Calculations on CdFe2O4 (Imma) with r²SCAN yield a m_e* of 1.75 m0.